Formula; Space group; System; Functional; Remark; Result
Re2SSe3; P-3m1; -; HSE06 hybrid DFT; -; calculated band gap 0.00 eV
RuCo₂Al₃; P4/mmm, #123; -; DFT (PBEsol); without LO-TO splitting; highest zone-center phonon frequency 415 cm-1
MgRhZnGa; F4̄3m, #216; -; r2SCAN meta-GGA; -; volume 14.6 Å³/atom
HfPtGe; P6̄2m, #189; -; PET-MAD-S 1.6 (machine-learned potential); doubtful: the cell is unstable against strain in DFT; "shear modulus (Hill average) 53.16 GPa; Young's modulus (Hill average) 144.0 GPa; Poisson's ratio (Hill average) 0.354; longitudinal speed of sound in a polycrystal 4.020 km/s; transverse speed of sound in a polycrystal 1.911 km/s; elastic Debye temperature 249.1 K"
Pb₃SnSe₄; Cmmm, #65; -; PET-OMAD-S (machine-learned potential); -; volume 27.9 Å³/atom
NaSrInF6; P312; at 2.5 GPa; DFT (PBEsol); -; static dielectric constant 8.3
Cs₂KRbTe₂; P4̄m2, #115; -; r2SCAN+rVV10; -; mean electron effective mass 0.32 m_e
Rb₂Li₂SiO₄; C2/m, #12; -; DFT (PBEsol); -; "hole mass (harmonic mean over directions) 1.940 m_e; shear modulus (Hill average) 37.16 GPa; Young's modulus (Hill average) 95.59 GPa; Poisson's ratio (Hill average) 0.286; longitudinal speed of sound in a polycrystal 5.304 km/s"
CuZn2AlSe4; I-42m; -; DFT (PBEsol); -; mean electron effective mass 0.10 m_e
2H-CuAlO₂; -; (101̄0) biaxial strain, ε = +1.6%; MACE-MPA-0 (machine-learned potential); -; "energy relative to the unstrained cell 6.401 meV/atom; mean in-plane stress, positive in tension 6.006 GPa"
FrCs2I3Br6; C2/m; -; HSE06 hybrid DFT; -; calculated band gap 2.87 eV
KHI2; I4/mcm; -1.5% biaxial strain in the (001) plane; PET-OMat-S (machine-learned potential); -; volume 36.3 Å³/atom